{"formula": "Ta2Nb4C3", "sg": "Cm", "case": "neutral tantalum monovacancy (site 2 of 2), 27-atom cell", "xc": "DFT (LDA)", "D(E) averaged from about 0.4 eV below to about 0.4 eV above E_F [states/eV per atom]": 0.511}
{"formula": "Pt2Si3C3Sn2", "sg": "P3m1", "xc": "vdW-DF-cx", "D(E) averaged from about 0.4 eV below to about 0.4 eV above E_F [states/eV per atom]": 0.260}